Relaxed structures from a DFT study of the reaction AlH(CH3)2* → Al(CH3)2* + H* on Al/Ir-terminated IrAl(110) precovered with 9.8 F per nm²

They can include metastable forms and reference structures, such as a clean host or a free molecule. Learned potentials proposed many of the starting structures, and made any amorphous part.

A slab (Al32F10Ir32), relaxed in rev-vdW-DF2 with the first 32 atoms held:
74
Lattice="10.4141 0 0 -3.4714 9.8185 0 0 0 25" pbc="T T F"
Ir 0.868 1.227 6
Al 3.471 1.227 6
Ir 6.075 1.227 6
Al 8.678 1.227 6
Al 0 3.682 6
Ir 2.603 3.682 6
Al 5.207 3.682 6
Ir 7.81 3.682 6
Ir -0.868 6.136 6
Al 1.736 6.136 6
Ir 4.339 6.136 6
Al 6.943 6.136 6
Al -1.736 8.591 6
Ir 0.868 8.591 6
Al 3.471 8.591 6
Ir 6.075 8.591 6
Al 0 0 8.126
Ir 2.603 0 8.126
Al 5.207 0 8.126
Ir 7.81 0 8.126
Ir -0.868 2.455 8.126
Al 1.736 2.455 8.126
Ir 4.339 2.455 8.126
Al 6.943 2.455 8.126
Al -1.736 4.909 8.126
Ir 0.868 4.909 8.126
Al 3.471 4.909 8.126
Ir 6.075 4.909 8.126
Ir -2.603 7.364 8.126
Al 0 7.364 8.126
Ir 2.603 7.364 8.126
Al 5.207 7.364 8.126
Ir 0.874 8.595 10.146
Al 3.501 1.242 10.231
Ir 6.111 1.195 10.203
Al 8.656 1.229 10.229
Al -0.016 3.693 10.235
Al 5.235 3.659 10.162
Ir 7.823 3.677 10.186
Ir -0.893 6.146 10.161
Al 1.709 6.142 10.235
Al -1.724 8.592 10.212
Al 3.482 8.577 10.211
Ir 0.861 1.251 10.291
Ir 2.577 3.692 10.257
Ir 4.336 6.131 10.287
Al 6.959 6.11 10.296
Ir 6.092 8.564 10.266
Ir 4.477 2.535 12.197
Ir 9.44 2.49 12.168
Ir 6.097 4.684 12.216
Ir 0.617 5.074 12.175
Ir -2.397 7.324 12.212
Ir 2.398 7.52 12.157
Ir -0.681 9.728 12.167
Ir 4.361 9.754 12.156
Al 0.109 0.098 12.595
Al 1.915 2.428 12.578
Al 3.339 4.855 12.583
Al 5.295 7.041 12.634
Al 5.243 0.131 12.72
Al 8.561 4.956 13.005
Al 0.034 7.388 13.152
F 0.813 1.567 13.761
F 2.131 3.919 13.754
F 3.851 6.111 13.765
F 5.013 8.327 13.793
F 7.867 2.305 13.859
F -2.991 8.817 13.907
Al 6.14 2.482 14.147
F 5.882 0.652 14.368
F 8.657 4.81 14.671
F 0.151 7.623 14.804
F 5.744 3.208 15.579
